Ga2InN2As (Imm2, No. 44) was studied in PBEsol, where its B0 equals 115 GPa.